Task: estimate the hybrid DFT (HSE06) result for rhombohedral Tl4MnSnF12 (space group R-3m, No. 166) (pressure: 4 GPa).
Answer: computed band gap 2.76 eV